DFT results

Crystal, Space group, Theory, Result
Na4PaSc3Se8, R-3m, r²SCAN, mean Bader effective charge QB of Na 0.86 e; mean Bader effective charge QB of Sc 1.78 e; mean Bader effective charge QB of Pa 2.03 e; mean Bader effective charge QB of Se -1.35 e
AgF6Fr2Yb, Fm-3m, r²SCAN, mean Bader effective charge QB of Fr 0.93 e; mean Bader effective charge QB of Ag 0.80 e; mean Bader effective charge QB of Yb 2.27 e; mean Bader effective charge QB of F -0.82 e